When NaOsO3 in P21/m, No. 11 is calculated with DFT-r2SCAN, the density is 8.00 g/cm³, the energy above competing phases is -60 meV/atom and the cohesive energy is 4.99 eV/atom. When YbAl2Ge2 in P-3m1, No. 164 is calculated with DFT-r2SCAN, the density is 5.94 g/cm³, the energy above competing phases is -97 meV/atom, the cohesive energy is 3.89 eV/atom and the states at Fermi level is 0.35 per eV per atom. When PbTiB2O6 in Pmn21, No. 31 is calculated with DFT-PBE, the density is 4.82 g/cm³, the energy above competing phases is 54 meV/atom and the cohesive energy is 6.27 eV/atom. We ran r2SCAN+U on Y4MnCr3O14 in R-3m, No. 166 and found that its density is 5.35 g/cm³ and its energy above competing phases is 27 meV/atom. We ran r2SCAN+U on La2CoIrO6 in P21/c and found that its density is 8.25 g/cm³ and its energy above competing phases is -9 meV/atom. When LuSbO4 in Cmc21, No. 36 is calculated with DFT-r2SCAN, the density is 7.91 g/cm³, the energy above competing phases is 124 meV/atom and the cohesive energy is 5.52 eV/atom. We ran r2SCAN+rVV10 on MgInGaTe4 in I-4, No. 82 and found that its density is 5.03 g/cm³, its energy above competing phases is 6 meV/atom and its cohesive energy is 3.09 eV/atom. We ran DFT-PBE on VNi in P4/mmm, No. 123 and found that its density is 7.65 g/cm³, its energy above competing phases is 22 meV/atom, its cohesive energy is 5.26 eV/atom and its states at Fermi level is 0.97 per eV per atom. When TiPO3F3 in Pca21, No. 29 is calculated with r2SCAN+rVV10, the density is 2.66 g/cm³, the energy above competing phases is 25 meV/atom and the cohesive energy is 5.52 eV/atom. When Ti3RuC3 in P4/mmm, No. 123 is calculated with DFT-r2SCAN, the density is 6.07 g/cm³, the cohesive energy is 6.89 eV/atom and the states at Fermi level is 0.44 per eV per atom. When KFeBr4 in I41/a is calculated with r2SCAN+rVV10, the density is 3.51 g/cm³, the energy above competing phases is 17 meV/atom and the cohesive energy is 3.11 eV/atom. We ran r2SCAN+D4 on (S3F3)(AsF6) in Cm and found that its density is 2.69 g/cm³ and its energy above competing phases is 139 meV/atom. We ran r2SCAN+D3 on Zr2Pt2GaSb in Pmn21, No. 31 and found that its density is 10.34 g/cm³ and its energy above competing phases is -91 meV/atom. When NaUVO6 in P3, No. 143 is calculated with DFT-r2SCAN, the density is 5.57 g/cm³, the energy above competing phases is 120 meV/atom and the cohesive energy is 5.87 eV/atom. We ran DFT-PBE on La2MnH7 in P3m1, No. 156 and found that its density is 4.41 g/cm³, its energy above competing phases is 39 meV/atom and its cohesive energy is 3.25 eV/atom. When cubic antiperovskite Sr3AsN is calculated with DFT-PBE, the density is 4.37 g/cm³ and the cohesive energy is 3.49 eV/atom.